{"formula": "Ti3Cu2", "sg": "I4/mmm", "xc": "r2SCAN", "formation enthalpy [eV/atom]": -0.07}
{"formula": "rhombohedral BiSb3Te3", "sg": "R-3m, no. 166", "xc": "r2SCAN+D4", "formation enthalpy [eV/atom]": -0.13}
{"formula": "orthorhombic BaPtAl6", "sg": "Imm2, no. 44", "xc": "r2SCAN", "formation enthalpy [eV/atom]": -0.48}
{"formula": "Cs4InBi3", "sg": "P21/c", "case": "no spin", "xc": "r2SCAN+rVV10", "formation enthalpy [eV/atom]": -0.48}
{"formula": "LuRhGe", "sg": "Pnma", "xc": "r2SCAN", "formation enthalpy [eV/atom]": -1.04}
{"formula": "trigonal Ru2B", "sg": "P-3m1, no. 164", "xc": "r2SCAN", "formation enthalpy [eV/atom]": 0.10}
{"formula": "tetragonal Cu3AsTe4", "sg": "I-42m, no. 121", "xc": "HSE06+D3", "formation enthalpy [eV/atom]": -0.03}
{"formula": "defect chalcopyrite CdAl2Te4", "sg": "I-4, no. 82", "xc": "r2SCAN", "formation enthalpy [eV/atom]": -0.58}
{"formula": "orthorhombic Ti3TaIn2", "sg": "Cmmm, no. 65", "xc": "r2SCAN+rVV10", "formation enthalpy [eV/atom]": -0.19}
{"formula": "rhombohedral Bi3InO6", "sg": "R-3, no. 148", "xc": "r2SCAN", "formation enthalpy [eV/atom]": -1.37}
{"formula": "rhombohedral CdAlAsS", "sg": "R3m, no. 160", "xc": "r2SCAN", "formation enthalpy [eV/atom]": -0.75}
{"formula": "cubic InN", "case": "treated as non-magnetic", "xc": "r2SCAN+rVV10", "formation enthalpy [eV/atom]": -0.14, "expt.": "InN (P63mc): formation enthalpy = -4.2 kcal/mol (298 K)"}